BaMg2Zn2Ge2 (space group R-3m), (11-20) surface, 4.5 Å film by GGA-PBEsol → valence band maximum below the vacuum level 3.47 eV
Pb4SnS2Se3 (space group R-3m, #166), (11-20) facet, 8.5 Å film by r²SCAN → valence band maximum below the vacuum level 4.50 eV
scheelite erbium orthovanadate, (001) facet, 8.3 Å film by r²SCAN → valence band maximum below the vacuum level 7.52 eV
tin(IV) selenide (SnSe2) (space group R-3m, #166), two-dimensional structure, 3 layers by PBEsol+D3(BJ) → valence band maximum below the vacuum level 5.88 eV